Computed values

Task: estimate the HSE06 result for a Si vacancy near the interface of SiO2 on relaxed Si0.75Ge0.25(001) (1.2 Å into the Si0.75Ge0.25 from interface 1, at a site bonded to 1 Ge + 1 O + 2 Si) (remark: one site in one model; includes a wider rearrangement of the stack; its rebonding leaves an atom further out short of a bond; not converged with the cell's size; this method missed its lab check).
Answer: ε$_{vert}$(-2→-1) − E$_{VBM}$(Si$_{0.75}$Ge$_{0.25}$) 0.61 eV, relaxation energy after the vertical transition from charge -2 to -1 0.37 eV and offset ΔQ of the potential energy minima in the configuration coordinate diagram, -1/-2 2.8 amu^½ Å